Relaxed structures from a DFT study of Rh on In's site in In3AlAs4 (P-43m)

They can include metastable forms and reference structures, such as a clean host or a free molecule. Learned potentials proposed many of the starting structures, and made any amorphous part.

A periodic cell (Al6As24In17Rh), relaxed in r2SCAN+rVV10:
48
Lattice="-5.9727 -5.9727 5.9727 -5.9727 5.9727 5.9727 -5.9727 0 -11.9455" pbc="T T T"
In -8.827 0.084 -8.993
As -7.179 1.65 -7.592
As -10.445 -1.377 -7.465
As -10.471 4.483 -7.419
In -9.023 -3 -5.984
Al -5.964 0.066 -6.007
In -8.854 2.973 -6
Al -11.859 -0.071 -5.917
As -10.723 -4.512 -4.582
As -7.457 -1.388 -4.586
As -10.461 1.436 -4.547
As -4.568 1.444 -4.508
As -13.118 -1.663 -4.358
Rh -11.651 -2.989 -2.967
In -6.018 -2.937 -2.983
In -14.813 -0.117 -2.983
In -2.997 -0.012 -2.995
In -11.941 2.979 -2.992
In -9.055 -0.082 -2.939
In -6.007 2.982 -2.926
As -10.767 -1.45 -1.37
As -4.545 -1.435 -1.415
As -13.383 1.432 -1.406
As -7.453 1.378 -1.412
As -10.534 4.539 -1.407
In -9.026 -2.964 -0.003
Al -5.976 -0.013 0.011
In -8.962 2.982 0.018
Al -11.988 0.072 0.116
As -7.416 -1.436 1.432
As -4.524 1.411 1.415
As -13.41 -1.392 1.508
As -10.508 1.463 1.5
As -7.389 4.513 1.456
In -5.925 -2.991 2.958
In -8.961 -0.022 3.027
In -15.053 0.069 2.977
In -5.956 2.918 3.006
As -7.386 -4.547 4.498
As -13.418 1.447 4.547
As -10.49 -1.461 4.608
As -7.379 1.353 4.613
Al -5.975 5.908 5.88
In -8.859 -3.005 6.034
Al -11.956 -0.002 5.986
In -8.974 2.945 5.976
As -10.459 1.353 7.432
As -7.388 4.518 7.364

A periodic cell (Al6As24In17Rh, atomic moments summing to 1.4 μB), relaxed in r2SCAN+rVV10:
48
Lattice="-5.9727 -5.9727 5.9727 -5.9727 5.9727 5.9727 -5.9727 0 -11.9455" pbc="T T T"
In -8.856 0.032 -8.954
As -7.215 1.505 -7.468
Al -11.887 0.01 -5.974
In -8.864 2.971 -5.986
Al -11.933 5.961 -5.98
In -9.032 -3.002 -5.942
Al -5.965 -0.015 -5.941
As -10.472 1.446 -4.55
As -10.685 -4.461 -4.45
As -13.157 -1.512 -4.455
As -7.439 -1.442 -4.536
As -4.551 1.429 -4.509
Rh -11.941 -2.993 -2.975
In -5.991 -3.001 -2.983
In -14.842 -0.053 -2.994
In -9.023 -0.055 -2.963
In -2.977 -0.007 -2.979
In -11.933 2.982 -2.976
In -5.979 2.985 -2.941
As -10.717 -1.514 -1.501
As -16.43 -1.437 -1.414
As -4.544 -1.442 -1.43
As -13.396 1.449 -1.402
As -7.424 1.386 -1.42
As -10.512 4.523 -1.391
In -9.032 -2.986 -0.037
Al -11.983 0.008 0.022
Al -5.958 -0.006 0.012
In -8.941 2.965 0.022
As -7.419 -1.449 1.403
As -10.51 1.41 1.443
As -4.5 1.423 1.438
As -13.388 -1.402 1.486
As -7.383 4.526 1.45
In -5.94 -2.99 2.96
In -15.012 0.034 2.999
In -8.946 -0.02 2.996
In -5.929 2.977 3.003
As -7.372 -4.545 4.527
As -4.509 -1.402 4.51
As -7.382 1.412 4.548
As -10.48 -1.444 4.588
As -13.395 1.422 4.556
In -8.865 -2.987 6.022
Al -11.943 -0.007 5.986
In -8.957 2.967 5.963
As -10.471 1.388 7.409
As -7.383 4.52 7.384

A periodic cell (Al6As24In17Rh, charge +2), relaxed in r2SCAN+rVV10:
48
Lattice="-5.9727 -5.9727 5.9727 -5.9727 5.9727 5.9727 -5.9727 0 -11.9455" pbc="T T T"
As -7.286 1.575 -7.53
In -8.974 -2.943 -5.977
Al -11.881 -0.019 -5.956
Al -5.905 0.045 -6.006
In -8.945 3.029 -5.967
As -7.383 -1.395 -4.597
As -10.492 1.434 -4.546
As -4.545 1.458 -4.525
As -10.647 -4.383 -4.399
As -13.234 -1.573 -4.411
Rh -11.954 -2.975 -2.976
In -8.954 -0.027 -3.026
In -2.985 -0.006 -2.989
In -11.941 2.999 -2.987
In -5.987 2.987 -2.951
In -14.922 -0.027 -2.944
As -10.656 -1.57 -1.562
As -16.507 -1.387 -1.37
As -4.543 -1.437 -1.446
As -13.393 1.443 -1.422
As -7.432 1.395 -1.431
As -10.504 4.534 -1.421
In -8.955 -3.031 -0.022
Al -12.007 -0.018 -0.019
Al -5.976 -0.013 -0.013
Al -0.07 0.049 0.036
In -8.943 2.971 0.017
As -7.42 -1.439 1.397
As -10.506 1.375 1.39
As -4.574 1.435 1.442
As -7.395 4.533 1.448
As -13.396 -1.4 1.465
In -5.948 -2.994 2.943
In -2.954 0.032 2.937
In -11.923 2.983 2.933
In -14.96 0.04 3.038
In -8.953 -0.024 2.986
In -5.982 2.988 3.036
As -7.396 -4.514 4.521
As -4.524 -1.407 4.511
As -13.334 1.437 4.531
As -10.495 -1.435 4.572
As -7.398 1.378 4.579
In -8.969 2.97 5.949
In -8.958 -3.03 5.988
Al -11.94 -0.014 5.987
As -10.474 1.39 7.399
As -7.412 4.53 7.395

A periodic cell (Al6As24In17Rh, charge +4), relaxed in r2SCAN+rVV10:
48
Lattice="-5.9727 -5.9727 5.9727 -5.9727 5.9727 5.9727 -5.9727 0 -11.9455" pbc="T T T"
As -7.245 1.583 -7.52
As -10.503 -1.409 -7.409
As -10.567 4.589 -7.346
In -8.932 -2.948 -5.955
Al -5.883 0.034 -6
In -8.978 3.021 -5.987
Al -11.878 -0.021 -5.938
As -7.35 -1.392 -4.589
As -10.483 1.415 -4.536
As -4.544 1.488 -4.548
As -13.368 4.532 -4.538
As -10.687 -4.369 -4.414
As -13.225 -1.567 -4.399
Rh -11.956 -2.979 -2.978
In -8.932 -0.029 -3.024
In -2.985 0.001 -2.993
In -11.939 2.966 -2.993
In -5.993 2.982 -2.96
In -14.947 -0.03 -2.939
As -10.668 -1.565 -1.574
As -4.538 -1.422 -1.435
As -13.398 1.429 -1.434
As -7.414 1.391 -1.421
As -10.514 4.531 -1.436
In -8.942 -3.009 -0.026
Al -12.004 -0.016 -0.033
Al -5.963 -0.006 -0.001
Al -0.091 0.046 0.026
In -8.947 2.96 0.007
As -13.389 -1.399 1.438
As -7.403 -1.43 1.4
As -10.512 1.36 1.385
As -7.397 4.542 1.437
As -4.573 1.446 1.456
In -2.981 0.009 2.939
In -11.902 2.978 2.947
In -5.943 -2.996 2.953
In -14.938 0.021 3.031
In -8.956 -0.022 2.987
In -6.003 2.98 3.029
As -7.401 -4.483 4.539
As -13.337 1.448 4.519
As -10.512 -1.424 4.571
As -7.391 1.36 4.589
In -8.978 -3.011 5.989
Al -11.954 -0.008 5.978
In -8.971 2.961 5.959
As -10.492 1.386 7.392

A periodic cell (Al6As24In17Rh, charge -2), relaxed in r2SCAN+rVV10:
48
Lattice="-5.9727 -5.9727 5.9727 -5.9727 5.9727 5.9727 -5.9727 0 -11.9455" pbc="T T T"
In -8.793 0.056 -8.899
As -7.107 1.532 -7.512
Al -11.919 0.012 -5.974
In -8.785 2.908 -6.027
In -9.119 -3.044 -5.926
Al -6.084 -0.031 -5.926
As -10.464 1.458 -4.574
As -10.758 -4.542 -4.52
As -7.526 -1.469 -4.493
As -4.594 1.409 -4.516
As -13.023 -1.55 -4.429
Rh -11.747 -2.996 -2.977
In -14.75 -0.098 -3.047
In -2.994 0.004 -2.992
In -11.935 2.966 -2.986
In -6.052 -2.983 -2.943
In -9.096 -0.049 -2.905
As -16.368 -1.486 -1.468
As -10.785 -1.435 -1.438
As -4.558 -1.433 -1.423
As -7.415 1.406 -1.414
As -13.407 1.461 -1.391
As -10.555 4.528 -1.369
In -9.114 -2.945 -0.051
Al -5.953 0.014 0.028
In -8.959 2.975 0.016
Al -11.98 0.06 0.076
As -7.423 -1.449 1.402
As -4.445 1.413 1.425
As -7.385 4.531 1.442
As -13.394 -1.402 1.499
As -10.523 1.463 1.499
In -11.937 -2.967 3.041
In -5.934 -2.99 2.959
In -15.083 0.026 2.963
In -8.943 -0.006 3.001
In -5.894 2.968 2.96
As -7.366 -4.568 4.513
As -4.517 -1.387 4.497
As -7.374 1.445 4.524
As -10.462 -1.436 4.608
As -13.463 1.417 4.565
Al -5.919 5.884 5.894
Al -11.959 0.009 5.972
In -8.968 2.963 5.966
In -8.776 -2.943 6.063
As -10.469 1.37 7.412
As -7.385 4.515 7.369

A periodic cell (Al6As24In17Rh, charge -2, atomic moments summing to 1.4 μB), relaxed in r2SCAN+rVV10 with forces of up to 0.12 eV/Å left:
48
Lattice="-5.9727 -5.9727 5.9727 -5.9727 5.9727 5.9727 -5.9727 0 -11.9455" pbc="T T T"
In -8.848 0.058 -8.904
As -7.178 1.593 -7.576
As -10.483 -1.399 -7.41
As -10.453 4.494 -7.424
Al -6.037 0.036 -6.001
In -8.85 2.905 -6.032
In -9.039 -3.045 -5.939
Al -11.945 -0.063 -5.905
As -10.486 1.43 -4.554
As -10.675 -4.533 -4.533
As -7.469 -1.419 -4.545
As -4.563 1.416 -4.533
As -13.141 -1.617 -4.368
Rh -11.684 -2.99 -2.971
In -6.027 -2.952 -2.965
In -14.818 -0.096 -3.037
In -2.986 0 -2.99
In -11.938 2.967 -2.987
In -5.978 2.992 -2.966
In -9.054 -0.057 -2.918
As -10.69 -1.446 -1.41
As -4.546 -1.428 -1.413
As -13.388 1.432 -1.414
As -7.414 1.41 -1.421
As -10.535 4.543 -1.405
In -9.043 -2.938 -0.024
Al -5.969 0.007 0.026
In -8.963 2.983 0.006
Al -11.952 0.038 0.057
As -7.407 -1.442 1.437
As -4.489 1.407 1.423
As -7.387 4.523 1.444
As -13.393 -1.422 1.458
As -10.521 1.467 1.489
In -15.026 0.029 2.938
In -5.938 -2.986 2.997
In -8.957 -0.004 3.009
In -5.926 2.943 2.988
As -7.39 -4.557 4.537
As -13.435 1.434 4.546
As -10.496 -1.445 4.585
As -7.38 1.401 4.57
Al -5.932 5.915 5.924
Al -11.959 0.013 5.969
In -8.961 2.962 5.982
In -8.85 -2.943 6.053
As -10.492 1.389 7.423
As -7.395 4.528 7.388

A periodic cell (Al6As24In17Rh, charge -4), relaxed in r2SCAN+rVV10:
48
Lattice="-5.9727 -5.9727 5.9727 -5.9727 5.9727 5.9727 -5.9727 0 -11.9455" pbc="T T T"
As -7.395 -1.419 -10.509
In -8.874 0.034 -8.828
As -7.171 1.545 -7.554
As -10.513 -1.432 -7.361
In -8.849 2.862 -6.066
Al -6.071 -0.008 -5.99
In -9.064 -3.109 -5.884
Al -11.984 -0.023 -5.924
As -10.495 1.425 -4.556
As -4.551 1.401 -4.571
As -7.479 -1.452 -4.523
As -10.737 -4.439 -4.4
As -13.177 -1.547 -4.424
In -14.826 -0.057 -3.076
Rh -11.934 -2.957 -2.994
In -6.03 -2.976 -2.966
In -2.987 0.012 -2.989
In -11.943 2.954 -2.986
In -9.059 -0.062 -2.9
As -16.406 -1.45 -1.45
As -10.712 -1.544 -1.548
As -4.557 -1.42 -1.416
As -13.385 1.425 -1.414
As -7.38 1.435 -1.442
As -10.526 4.556 -1.431
In -9.054 -2.897 -0.071
Al -17.823 -0.016 0.016
Al -11.899 -0.021 -0.041
Al -5.959 0.039 0.038
In -8.96 2.992 -0.024
As -13.375 -1.438 1.386
As -7.408 -1.417 1.435
As -4.463 1.422 1.442
As -10.527 1.465 1.448
As -7.389 4.549 1.417
In -15.011 0.029 2.858
In -11.936 -2.966 2.95
In -5.978 -2.967 3.023
In -8.955 0.038 2.992
In -5.912 2.997 2.965
As -10.51 -1.416 4.546
As -13.452 1.423 4.532
As -7.38 1.466 4.534
As -7.393 -4.576 4.568
Al -11.959 0.039 5.94
In -8.859 -2.9 6.039
In -8.957 2.994 5.994
As -10.535 1.436 7.412

A periodic cell (Al6As24In17Rh, charge -3, atomic moments summing to 0.7 μB), relaxed in r2SCAN+rVV10:
48
Lattice="-5.9727 -5.9727 5.9727 -5.9727 5.9727 5.9727 -5.9727 0 -11.9455" pbc="T T T"
In -8.831 0.04 -8.866
As -7.155 1.547 -7.536
As -10.504 -1.408 -7.411
Al -6.095 -0.01 -5.958
In -8.819 2.885 -6.034
In -9.087 -3.067 -5.915
Al -11.955 -0.012 -5.946
As -10.484 1.441 -4.564
As -13.355 4.534 -4.56
As -10.722 -4.502 -4.481
As -7.507 -1.457 -4.502
As -4.579 1.405 -4.538
As -13.084 -1.564 -4.413
In -14.777 -0.083 -3.065
Rh -11.806 -2.993 -2.974
In -2.987 0.01 -2.992
In -11.936 2.961 -2.985
In -6.047 -2.976 -2.949
In -9.075 -0.045 -2.9
As -16.38 -1.47 -1.462
As -10.732 -1.469 -1.478
As -4.554 -1.427 -1.421
As -13.394 1.447 -1.404
As -7.395 1.425 -1.424
As -10.548 4.545 -1.391
In -9.09 -2.923 -0.054
Al -17.836 -0.054 -0.039
Al -11.939 0.028 0.028
Al -5.954 0.026 0.031
In -8.961 2.984 -0.001
As -7.415 -1.435 1.415
As -4.448 1.414 1.428
As -7.383 4.537 1.432
As -13.386 -1.413 1.452
As -10.525 1.469 1.484
In -15.05 0.026 2.927
In -11.935 -2.961 3.004
In -5.95 -2.982 2.984
In -8.945 0.014 2.998
In -5.892 2.979 2.96
As -7.375 -4.569 4.537
As -7.371 1.454 4.527
As -10.478 -1.426 4.583
As -13.459 1.421 4.557
Al -11.957 0.023 5.96
In -8.955 2.978 5.977
In -8.808 -2.919 6.056
As -10.492 1.4 7.411

A periodic cell (Al6As24In17Rh, charge -1, atomic moments summing to 0.7 μB), relaxed in r2SCAN+rVV10:
48
Lattice="-5.9727 -5.9727 5.9727 -5.9727 5.9727 5.9727 -5.9727 0 -11.9455" pbc="T T T"
In -8.817 0.066 -8.94
As -7.141 1.58 -7.559
As -10.437 4.481 -7.431
In -9.068 -3.02 -5.954
Al -6.027 0.017 -5.975
In -8.815 2.936 -6.023
Al -11.895 -0.029 -5.94
As -10.73 -4.546 -4.563
As -10.462 1.452 -4.565
As -7.488 -1.427 -4.54
As -4.582 1.424 -4.514
As -13.075 -1.593 -4.39
Rh -11.658 -2.988 -2.977
In -6.036 -2.96 -2.962
In -14.789 -0.105 -3.015
In -2.999 -0.003 -2.992
In -11.938 2.975 -2.993
In -9.07 -0.054 -2.925
In -5.984 2.993 -2.93
As -10.76 -1.419 -1.398
As -4.554 -1.435 -1.417
As -7.431 1.394 -1.411
As -13.398 1.451 -1.402
As -10.543 4.53 -1.389
In -9.072 -2.952 -0.026
Al -5.966 -0.001 0.022
In -8.961 2.978 0.019
Al -11.985 0.075 0.097
As -7.421 -1.447 1.419
As -4.485 1.411 1.421
As -13.399 -1.4 1.498
As -10.515 1.465 1.503
As -7.391 4.524 1.451
In -5.931 -2.992 2.965
In -15.063 0.039 2.968
In -8.953 -0.016 3.016
In -5.929 2.941 2.982
As -7.381 -4.558 4.511
As -4.5 -1.383 4.494
As -10.477 -1.45 4.609
As -13.443 1.433 4.555
As -7.377 1.398 4.569
Al -5.955 5.886 5.885
Al -11.959 0.003 5.979
In -8.973 2.95 5.971
In -8.817 -2.97 6.056
As -10.47 1.363 7.422
As -7.395 4.513 7.367

A periodic cell (Al6As24In17Rh, charge -1, atomic moments summing to 2.1 μB), relaxed in r2SCAN+rVV10 with forces of up to 0.12 eV/Å left:
48
Lattice="-5.9727 -5.9727 5.9727 -5.9727 5.9727 5.9727 -5.9727 0 -11.9455" pbc="T T T"
In -8.903 0.023 -8.916
As -7.278 1.52 -7.496
As -10.494 -1.426 -7.391
Al -5.979 0.02 -5.991
In -8.904 2.943 -5.997
Al -11.918 -5.951 -5.932
In -8.993 -3.03 -5.932
Al -11.937 -0.036 -5.926
As -7.41 -1.426 -4.555
As -10.491 1.423 -4.538
As -4.532 1.426 -4.536
As -13.366 4.538 -4.536
As -10.624 -4.446 -4.427
As -13.247 -1.539 -4.434
Rh -11.937 -2.989 -2.974
In -14.873 -0.051 -3.001
In -8.991 -0.052 -2.956
In -2.975 -0.003 -2.977
In -11.934 2.975 -2.977
In -5.97 2.984 -2.979
As -10.623 -1.537 -1.521
As -16.457 -1.422 -1.398
As -4.539 -1.44 -1.424
As -13.375 1.424 -1.414
As -7.402 1.408 -1.428
As -10.503 4.54 -1.417
In -8.991 -2.968 -0.036
Al -11.931 -0.037 -0.026
Al -5.962 0 0.018
In -8.948 2.974 0.007
As -13.376 -1.426 1.438
As -7.401 -1.444 1.428
As -10.51 1.41 1.43
As -4.517 1.422 1.446
As -7.386 4.529 1.446
In -5.952 -2.99 2.997
In -14.968 0.025 2.96
In -8.947 -0.008 2.997
In -11.955 2.981 2.978
In -5.938 2.983 3.016
As -13.38 1.42 4.545
As -7.391 -4.547 4.555
As -10.499 -1.44 4.566
As -7.383 1.41 4.564
In -8.907 -2.968 6.023
Al -11.94 0.001 5.979
In -8.949 2.974 5.982
As -10.493 1.408 7.419

A periodic cell (Al6As24In17Rh, charge +1, atomic moments summing to 0.7 μB), relaxed in r2SCAN+rVV10:
48
Lattice="-5.9727 -5.9727 5.9727 -5.9727 5.9727 5.9727 -5.9727 0 -11.9455" pbc="T T T"
In -8.866 0.092 -8.994
As -7.276 1.623 -7.466
In -8.96 -2.967 -6.021
Al -11.877 -0.04 -5.969
Al -5.943 0.059 -5.97
In -8.954 3.01 -5.931
As -7.414 -1.407 -4.584
As -10.651 -4.375 -4.508
As -13.193 -1.611 -4.454
As -10.508 1.417 -4.53
As -4.555 1.454 -4.497
Rh -11.913 -3.007 -2.981
In -14.862 -0.089 -2.982
In -9.021 -0.084 -2.987
In -2.986 -0.017 -2.991
In -11.944 3.002 -2.987
In -6.017 2.99 -2.942
As -10.705 -1.576 -1.482
As -16.479 -1.42 -1.399
As -4.544 -1.443 -1.433
As -13.375 1.418 -1.439
As -7.458 1.377 -1.435
As -10.531 4.562 -1.414
In -8.981 -3.008 0.008
Al -12.006 -0.018 0.022
Al -5.975 -0.007 -0.009
In -8.961 2.981 -0.001
As -7.412 -1.43 1.413
As -10.517 1.402 1.409
As -4.547 1.438 1.421
As -7.396 4.523 1.437
As -13.431 -1.383 1.497
In -5.922 -2.983 2.939
In -8.958 -0.008 2.991
In -15.022 0.093 3.014
In -11.949 2.99 2.958
In -5.967 2.972 3.015
As -7.386 -4.521 4.49
As -4.483 -1.384 4.48
As -13.371 1.445 4.548
As -10.505 -1.433 4.566
As -7.389 1.384 4.581
Al -6.001 -5.933 5.949
In -8.931 -3.016 5.963
Al -11.945 -0.005 5.984
In -8.955 2.976 5.97
As -10.455 1.374 7.408
As -7.385 4.557 7.383

A periodic cell (Al6As24In17Rh, charge +3, atomic moments summing to 0.6 μB), relaxed in r2SCAN+rVV10:
48
Lattice="-5.9727 -5.9727 5.9727 -5.9727 5.9727 5.9727 -5.9727 0 -11.9455" pbc="T T T"
As -7.265 1.577 -7.527
As -10.55 4.586 -7.342
In -8.954 -2.943 -5.97
Al -11.88 -0.018 -5.95
Al -5.892 0.038 -6.003
In -8.961 3.026 -5.973
As -7.366 -1.394 -4.595
As -10.489 1.423 -4.54
As -4.546 1.472 -4.537
As -10.669 -4.377 -4.405
As -13.228 -1.57 -4.407
Rh -11.956 -2.976 -2.977
In -8.942 -0.029 -3.027
In -2.985 -0.001 -2.991
In -11.94 2.984 -2.989
In -5.988 2.984 -2.953
In -14.936 -0.028 -2.939
As -10.664 -1.569 -1.566
As -4.541 -1.428 -1.441
As -13.393 1.435 -1.426
As -7.424 1.393 -1.427
As -10.507 4.533 -1.431
In -8.945 -3.025 -0.023
Al -12.005 -0.017 -0.021
Al -5.971 -0.01 -0.008
Al -0.082 0.046 0.031
In -8.943 2.967 0.012
As -7.412 -1.434 1.398
As -10.508 1.371 1.387
As -4.577 1.44 1.45
As -7.395 4.539 1.442
As -13.391 -1.403 1.453
In -5.946 -2.994 2.946
In -2.97 0.022 2.938
In -11.912 2.984 2.939
In -14.948 0.031 3.033
In -8.955 -0.021 2.986
In -5.992 2.987 3.033
As -7.397 -4.5 4.53
As -4.529 -1.409 4.523
As -13.333 1.442 4.522
As -10.502 -1.429 4.572
As -7.394 1.372 4.583
In -8.971 -3.025 5.987
Al -11.946 -0.011 5.982
In -8.972 2.965 5.953
As -10.482 1.388 7.397
As -7.406 4.531 7.403

A periodic cell (Al12As48In35Rh, atomic moments summing to 1.4 μB), relaxed in r2SCAN+rVV10:
96
Lattice="5.9727 11.9455 5.9727 5.9727 5.9727 -11.9455 -5.9727 11.9455 -5.9727" pbc="T T T"
As 1.246 19.43 -16.412
In 2.923 17.964 -14.958
As 1.441 16.477 -13.38
As 4.51 19.358 -13.39
As 4.506 25.286 -13.389
In -2.969 14.935 -11.954
In 2.999 14.924 -11.951
Al 0.035 17.917 -11.951
Al 5.95 17.934 -11.958
In 2.918 20.924 -11.997
In 3.067 8.975 -11.905
Al 0.025 11.938 -11.944
As 1.465 13.348 -10.506
As -1.405 16.488 -10.527
As 4.539 16.499 -10.52
As 1.436 19.35 -10.508
As 4.521 22.452 -10.543
As 4.738 10.439 -10.44
In 3.077 6.028 -8.96
In 0.029 8.965 -8.961
Rh 5.982 8.962 -8.968
In 3.064 11.9 -8.974
In 8.881 11.898 -8.954
In 0.008 14.915 -8.951
In 5.974 14.946 -8.962
In 5.977 20.916 -8.961
In 2.995 23.894 -8.962
In 5.983 26.87 -8.968
In 2.991 17.924 -8.948
As 4.747 7.492 -7.492
As 7.212 10.435 -7.486
As 1.458 10.522 -7.405
As -1.454 13.377 -7.382
As 4.542 13.392 -7.402
As 1.418 16.497 -7.396
As 7.409 16.5 -7.404
As 4.555 19.356 -7.394
As 1.435 22.465 -7.402
As 7.444 22.455 -7.386
As 4.563 25.312 -7.4
Al 0.029 5.98 -5.988
In 3.065 8.952 -6.031
Al 0.007 11.947 -5.98
Al 5.951 11.952 -5.973
In 2.986 14.948 -5.971
In 8.955 14.925 -5.98
Al -0.022 17.917 -5.967
Al 5.998 17.935 -5.968
Al 11.93 17.916 -5.985
In 2.987 20.907 -5.965
In -3.053 14.915 -5.936
As 1.467 7.422 -4.58
As 10.524 16.475 -4.557
As -1.449 10.545 -4.547
As 4.542 10.523 -4.538
As 1.424 13.386 -4.548
As 7.403 13.368 -4.55
As -1.465 16.485 -4.546
As 4.557 16.506 -4.549
As 1.419 19.344 -4.545
As 7.442 19.358 -4.541
As 4.559 22.462 -4.544
In 0.012 2.989 -3.003
In -2.976 5.977 -3
In 2.999 5.975 -3.004
In 0.012 8.975 -3.012
In 5.973 8.963 -2.986
In 2.985 11.962 -2.99
In -0.02 14.938 -2.993
In 5.997 14.956 -2.992
In 2.992 17.926 -2.987
In -0.025 20.891 -2.987
In 2.989 23.884 -2.99
As 1.44 4.548 -1.448
As -1.413 7.4 -1.443
As 4.538 7.407 -1.431
As 1.419 10.537 -1.435
As 4.559 13.39 -1.438
As 1.425 16.491 -1.44
As 7.456 16.524 -1.45
As 4.563 19.352 -1.437
As 1.421 22.456 -1.433
Al 0.029 5.978 -0.013
In 2.983 8.975 -0.01
Al 5.979 11.951 -0.007
In 2.993 14.942 -0.01
Al -0.012 17.912 -0.011
In 2.995 20.905 -0.011
As 1.429 7.419 1.423
As 4.545 10.526 1.42
As 1.42 13.386 1.411
As 7.416 13.374 1.417
As 4.563 16.501 1.411
As 1.43 19.34 1.409
In 2.978 11.958 2.97
As 4.55 13.377 4.522

A periodic cell (Al12As48In35Rh, charge +2), relaxed in r2SCAN+rVV10:
96
Lattice="5.9727 11.9455 5.9727 5.9727 5.9727 -11.9455 -5.9727 11.9455 -5.9727" pbc="T T T"
As 1.284 19.488 -16.356
In 2.96 17.949 -14.902
As 1.428 16.472 -13.382
As 4.512 25.296 -13.362
As 4.556 13.339 -13.343
Al 0.048 17.948 -11.976
In 2.971 20.881 -11.955
In 2.997 8.933 -11.928
In 3.004 14.931 -11.935
Al 5.971 17.928 -11.938
Al 5.967 23.88 -11.945
As -1.416 16.516 -10.558
As 1.445 13.358 -10.514
As 7.401 13.396 -10.506
As 4.542 16.506 -10.514
As 1.42 19.36 -10.504
As 4.521 22.467 -10.525
As 7.394 25.311 -10.514
As 4.673 10.381 -10.377
In 2.998 6.005 -8.991
Rh 5.97 8.969 -8.959
In 0.002 14.948 -8.955
In 5.971 14.957 -8.955
In 2.992 17.93 -8.951
In 8.941 17.927 -8.969
In 5.971 20.907 -8.955
In 2.974 23.889 -8.956
In 5.965 26.861 -8.961
In 2.997 11.934 -8.919
As 4.674 7.546 -7.538
As 7.264 10.379 -7.532
As 1.402 10.524 -7.397
As -1.467 13.384 -7.388
As 4.54 13.396 -7.403
As 1.419 16.511 -7.397
As 7.4 16.507 -7.397
As 4.539 19.364 -7.393
As 1.425 22.47 -7.392
As 7.423 22.471 -7.381
As 4.544 25.311 -7.401
In 2.995 8.998 -5.992
Al 5.917 11.922 -5.998
Al -0.021 11.962 -5.957
In 2.969 14.949 -5.966
In 8.934 14.927 -5.98
In -3.006 14.971 -5.951
Al -0.001 17.941 -5.96
Al 5.963 17.924 -5.979
In 2.977 20.913 -5.964
Al 5.968 23.883 -5.964
In 2.991 26.877 -5.981
Al 11.885 17.948 -5.947
As 1.443 7.405 -4.568
As 7.392 13.333 -4.58
As -1.466 10.531 -4.534
As 4.538 10.515 -4.531
As 1.423 13.379 -4.545
As -1.423 16.492 -4.535
As 4.542 16.499 -4.549
As 10.505 16.478 -4.537
As 1.422 19.367 -4.523
As 7.383 19.361 -4.538
As 4.53 22.472 -4.535
In -2.978 5.974 -2.991
In 3.008 5.989 -2.996
In 0.004 8.966 -2.976
In 5.973 8.97 -2.968
In 2.98 11.967 -2.979
In 0.013 14.942 -2.979
In 5.978 14.933 -3.017
In 2.982 17.924 -2.985
In -0.028 20.912 -2.965
In 5.948 20.912 -2.984
In 2.961 23.893 -2.984
As 1.432 4.546 -1.447
As 4.54 7.411 -1.419
As 1.426 10.527 -1.421
As -1.425 13.386 -1.434
As 4.557 13.39 -1.435
As 1.431 16.497 -1.427
As 7.428 16.506 -1.445
As 4.534 19.354 -1.427
As 1.404 22.493 -1.386
Al 0.057 5.953 0.028
In 2.998 8.98 0.004
Al 5.974 11.954 -0.003
In 2.991 14.942 -0.009
Al 5.973 17.923 -0.019
In 2.969 20.902 0.001
As 4.548 10.536 1.439
As 1.427 13.393 1.423
As 7.4 13.385 1.422
As 4.55 16.501 1.415
In 2.965 5.958 2.962
In 5.969 14.94 2.966
As 4.54 13.39 4.528

A periodic cell (Al12As48In35Rh, charge -1, atomic moments summing to 2.1 μB), relaxed in r2SCAN+rVV10:
96
Lattice="5.9727 11.9455 5.9727 5.9727 5.9727 -11.9455 -5.9727 11.9455 -5.9727" pbc="T T T"
As 1.312 19.444 -16.389
In 2.942 17.96 -14.964
In 2.984 11.947 -14.925
In -0.002 14.94 -14.933
As 4.549 13.358 -13.358
As 1.428 16.496 -13.38
As 4.527 19.347 -13.377
As 4.531 25.305 -13.376
In 2.979 14.93 -11.953
Al -0.012 17.949 -11.98
Al 5.96 17.92 -11.952
In 2.943 20.933 -11.991
Al 5.985 6.006 -11.91
In 3.03 8.988 -11.9
Al 0.002 11.947 -11.946
Al 5.961 11.908 -11.909
Al 5.969 23.892 -11.942
As 1.437 13.363 -10.512
As 7.403 13.365 -10.513
As -1.422 16.5 -10.531
As 4.543 16.485 -10.518
As 7.396 19.343 -10.519
As 1.428 19.35 -10.526
As 4.536 22.456 -10.528
As 4.659 10.415 -10.417
In 0.014 8.958 -8.958
Rh 5.972 8.956 -8.959
In -2.984 11.942 -8.952
In 3.029 11.9 -8.991
In -0.004 14.929 -8.962
In 5.972 14.923 -8.959
In 2.982 17.922 -8.967
In 8.96 17.925 -8.952
In 5.973 20.909 -8.958
In 2.988 23.893 -8.967
In 3.028 6.019 -8.931
In 8.914 11.899 -8.928
As 4.661 7.497 -7.502
As 7.285 10.412 -7.501
As 1.444 10.515 -7.402
As -1.437 13.378 -7.389
As 4.541 13.365 -7.405
As 1.424 16.492 -7.401
As 7.401 16.487 -7.4
As 4.544 19.345 -7.401
As 10.515 19.35 -7.393
As 1.429 22.463 -7.404
As 7.409 22.456 -7.387
As 4.542 25.321 -7.401
In 2.983 2.99 -5.972
Al 0.005 5.968 -5.971
In 3.029 8.925 -6.021
In -2.982 8.963 -5.973
Al 0.004 11.936 -5.98
Al 5.985 11.907 -6.01
In 2.987 14.925 -5.979
In 8.965 14.932 -5.966
Al -0.012 17.912 -5.967
Al 5.982 17.923 -5.969
In 2.985 20.905 -5.971
In -3.03 14.898 -5.928
As 1.437 7.406 -4.556
As 4.541 10.511 -4.557
As 7.396 13.357 -4.564
As -1.435 10.527 -4.539
As 1.423 13.374 -4.545
As -1.446 16.488 -4.544
As 4.546 16.49 -4.549
As 10.515 16.5 -4.54
As 1.422 19.347 -4.542
As 7.414 19.348 -4.544
As 4.547 22.462 -4.544
In 0 2.986 -2.977
In 2.98 5.964 -2.989
In -0.006 8.953 -2.987
In 5.971 8.958 -2.997
In 2.987 11.939 -2.996
In -0.016 14.93 -2.987
In 5.984 14.93 -2.996
In 2.986 17.918 -2.986
In -0.007 20.904 -2.974
As 1.43 4.539 -1.418
As 4.542 7.4 -1.432
As 1.425 10.517 -1.428
As 4.546 13.374 -1.434
As 1.424 16.489 -1.428
As 7.41 16.5 -1.438
As 4.547 19.345 -1.428
As 1.42 22.474 -1.413
In 2.982 8.953 0.004
Al 5.973 11.944 0
In 2.985 14.93 -0.001
As 4.543 10.518 1.43
As 7.401 13.371 1.431
As 4.542 16.489 1.43
As 1.43 19.348 1.429
